First-principles data

PBEsol run on MgZnO2 in R-3m, no. 166, neutral Zn-on-Mg antisite defect, calculated in a cell of 28 atoms finished: average outward displacement of the defect's nearest neighbors = 0.025 Å, maximum host-atom displacement Δr_max = 0.025 Å